First-principles data

With r2SCAN, we obtain for rhombohedral NaH3N3C3O3Cl (R3m) ((0001) biaxial strain, ε = -0.75%) an ε(0) of 4.

With r2SCAN, we obtain for Ga5AlP6 (P3m1) an ε(0) of 11.